DFT results

MoW$_2$S$_4$Se$_2$ in Cm was studied in PET-MAD-S 1.6+D3(BJ) (machine-learned potential), where its G$_{VRH}$ equals 36.06 GPa, its Young's modulus (Voigt–Reuss–Hill average) equals 88.59 GPa and its VRH Poisson's ratio equals 0.228.